Calculated properties

Within r2SCAN+rVV10, LiBe₂GaSe₄ in #82 (temperature: 300) is found to have a r2SCAN BTE lattice thermal conductivity along c at 300 K of 17.42 W/m·K.
Li₂BC in #160 was studied in GGA-PBEsol, where its G-modulus equals 54 GPa and its tensile modulus equals 133 GPa.
Cd₂ZnAlSi₂As₅S in #1 was studied in r²SCAN, where its crystal density equals 4.66 g/cm^3, its energy above the lowest-energy combination of other phases equals 26 meV per atom and its cohesive energy equals 3.20 eV atom⁻¹.
ZnAs₂ in #15 was studied in r²SCAN, where its G-modulus equals 39 GPa and its tensile modulus equals 98 GPa.
Within HSE, Al2SnTe in I-42d is found to have a calculated smallest valence-to-conduction band separation at the same k-point of 1.72 eV.
Sr₃Ga₂As₄ in #15 was studied in r2SCANh, where its calculated VBM–CBM gap equals 1.54 eV.
Within Boltzmann equation in PET-MAD, on a structure that the potential relaxed and DFT didn't, LiBC in #194 (temperature: 300) is found to have an average phonon thermal conductivity at 300 K from Boltzmann transport with an ML potential of 77.66 W/m·K, a largest eigenvalue of the κl tensor at 300 K (MLIP + BTE) of 107.11 W/m·K, a Boltzmann-transport lattice thermal conductivity κl along the poorest-conducting direction at 300 K from a machine-learned force field of 18.77 W/m·K, a ratio of largest to smallest principal lattice thermal conductivity at 300 K from the phonon Boltzmann equation with a machine-learnt potential of 5.71, an orientation-averaged phonon thermal conductivity at 300 K excluding phonon-isotope scattering (BTE with MLIP force constants) of 87.13 W/m·K and a mean relative phonon linewidth at 300 K (BTE, machine-learning potential) of 0.85 %.
Within r²SCAN, CuAlSi₂As₄ in #7 is found to have an E_f of -0.24 eV atom⁻¹.
Within r2SCAN+rVV10, OsRh₃In₄ in #229 is found to have a calculated VBM–CBM gap of 0.00 eV.
a (100)-oriented CoPt surface in #51 was studied in r²SCAN, where its specific surface energy equals 1.86 J/m2.
Within r²SCAN, Sr₃BiGaHf₄Ge₃O₂₀ in #5 is found to have an E_f of -2.87 eV atom⁻¹.
Within HSE, Zn4In5RhV2O18 in C2/m is found to have a calculated VBM–CBM gap of 2.61 eV.
Within r²SCAN, the (10-1) surface of Hg2As3P in P21 is found to have a specific surface energy of 0.28 J/m2.
NaGaBiSb3 in Pnma (temperature: 600, bands: hse06, carriers: electrons, doping: 19) was studied in perturbation theory (r2SCAN), where its high-frequency dielectric constant ε∞ used in the AMSET calculation equals 16.3.
Within TASK, BC₂N in #160 is found to have a calculated TASK band gap indirectness (E_dir − Eg) of 2.20 eV.
K₂Cu₃(SeO₃)₄ in #12 was studied in r2SCAN+U, where its average volume per atom equals 14.2 Å3/atom.